- CsO (space group P-62m): GGA-PBEsol static dielectric constant κ 12.2
- cubic Ga₄CdMgO₈ (space group F4̄3m, no. 216), +2% biaxial strain in the (001) plane: GGA-PBE static dielectric constant κ 12.1
- NaH (space group Fm-3m): GGA-PBE static dielectric constant κ 10.1
- hexagonal Al₂CO (aluminum monoxycarbide) (space group P6̄m2, no. 187), at 9 GPa: GGA-PBEsol static dielectric constant κ 13.2
- trigonal HgMg₂S₂Se (space group P3m1, no. 156): GGA-PBEsol (remark: doubtful) static dielectric constant κ 11.2
- tetragonal TiZrSr₂O₆ (space group I4/m, no. 87), -0.5% uniaxial strain along [001]: GGA-PBEsol static dielectric constant κ 83.5
- α-quartz SiO2 (space group P3121), -1% biaxial strain in the (0001) plane: GGA-PBEsol static dielectric constant κ 4.7; vs expt.: unstrained SiO2 (quartz, P3121): static permittivity 4.68 (single crystal)
- rhombohedral GaP (gallium phosphide) (space group R3̄m, no. 166), +2% biaxial strain in the (11-20) plane: GGA-PBEsol (remark: doubtful) static dielectric constant κ 14.4; vs expt.: unstrained GaP (zincblende, F-43m): static permittivity 11.1 (300 K)